Q: What does optB88-vdW//rev-vdW-DF2 give for AlCl* dissociation to Al* and Cl* on the Rh(111) surface (remark: the same calculation in rev-vdW-DF2 missed its lab check)?
A: The activation energy (Ea) relative to the adsorbed reactant state is 0.97 eV and the TS energy vs. gas-phase reactant is -2.32 eV.

Task: estimate the rev-vdW-DF2 result for subsurface interstitial O under the Si-terminated tetragonal MoSi2(112) surface (1.2 O atoms/nm², most stable site 2.15 to 4.3 Å deep).
Answer: max. host atom displacement 0.49 Å and strain energy in the host matrix 1.62 eV